Q: What does CCSD(T)//PBE0-D3(BJ) give for the gas-phase reaction MoO2Cl2(NCMe) → MoO2Cl2 + MeCN (NCMe: acetonitrile)?
A: The bond dissociation enthalpy at 298 K is 37.2 kJ/mol.

Q: What does PBE0-D3(BJ)/SMD//B3LYP-D4 with no outer waters give for the reaction of [Co(H₂O)₆]²⁺ with C₃H₂O₄²⁻ in water to give [Co(C₃H₂O₄)(H₂O)₄] and 2 H₂O (ligand, in any protonation state: malonate) (remark: the same calculation in ωB97M-V/SMD missed its lab check; the method's mean absolute error on like measurements is 8.8 log units)?
A: The log10 of the binding constant at 25 °C is 13.0.

Task: estimate the rev-vdW-DF2 result for the ligand dissociation step Al[MeC(NiPr)2]Cl₂* → AlCl₂* + MeC(NiPr)2* on the Al/Ni-terminated (110) facet of NiAl (iPr-amd: N,N'-diisopropylacetamidinate) (remark: this method puts whole depositions too far uphill).
Answer: reaction energy (each species adsorbed separately) 0.17 eV

Q: What does detailed balance with unit sticking on r²SCAN+rVV10//rev-vdW-DF2 give for Rh(111) with adsorbed CH₃C(O)NCH₂ (remark: the same calculation in rev-vdW-DF2 missed its lab check on binding energies; the slab's lower magnetic state isn't used)?
A: The log10 of the desorption rate constant in s⁻¹ (200 °C) is -10.6, the log10 of the desorption rate constant in s⁻¹ (300 °C) is -5.5 and the log10 of the desorption rate constant in s⁻¹ (400 °C) is -1.8.

Q: What does r²SCAN+rVV10 give for the reaction RuCpEt(CO)2 → C9H9O2Ru* + H* (by C-H scission; RuCpEt(CO)2 = dicarbonyl(cyclopentadienyl)(ethyl)ruthenium) at a full inhibitor layer of (dimethylamino)trimethylsilane (bound by SiMe3(NMe2) → SiC5H14N* + ½ H2; 1.9 per nm²) on Ru (0001), bare (1.57 nm² cell) (remark: not checked against measurements; the inhibitors move aside, over an unknown barrier)?
A: The reaction energy (from the separated reactants to the adsorbed products) is -0.66 eV.

Q: What does HSE06 band edges on the r²SCAN+rVV10 line-up give for a shorted capacitor of wurtzite Al0.67Sc0.33N (0001) between Pt(111) electrodes (12 cation planes thick, ordered alloy with zigzag chains of the rarer cation, fcc Pt strained to fit the film, abrupt single-domain model) (remark: this method missed its lab check)?
A: The electron barrier (interface that the polarization points away from) is 2.20 eV, the electron barrier (interface that the polarization points toward) is 2.53 eV, the hole barrier (interface that the polarization points away from) is 2.04 eV and the hole barrier (interface that the polarization points toward) is 1.71 eV.

Q: What does DFT-LDA give for wurtzite AlN with Hf on 8.33% of the cation sites and C on 8.33% of the anion sites (stress-free, one quasi-random Al44Hf4C4N44 cell, uniform polarization reversal through the layered hexagonal structure) (remark: the same calculation in r2SCAN+rVV10 missed its lab check; real films switch at far lower fields)?
A: The intrinsic coercive field from the path's steepest slope (forward) is 22.9 MV/cm and the intrinsic coercive field from the path's steepest slope (backward) is 20.2 MV/cm.

Task: estimate the a collision-limit estimate on r²SCAN-D4//PBE0-D3(BJ) result for the gas-phase reaction YCl2(hmds) → YCl2 + hmds (hmds: bis(trimethylsilyl)amido) (remark: not checked against measurements).
Answer: log10 of an upper bound on the high-pressure rate constant in s⁻¹ (200 °C) -31.7, log10 of an upper bound on the high-pressure rate constant in s⁻¹ (300 °C) -22.4 and log10 of an upper bound on the high-pressure rate constant in s⁻¹ (400 °C) -15.9